First-principles data

crystal  functional  thermal trap depth (1st electron) [eV]  relaxation energy E_rel of the first electron [eV]
4-fold vacancy next to two Sc atoms in HfO2 (Δμ(O) = −2 eV)  VASP (HSE06 single points, Freysoldt)  1.68  1.17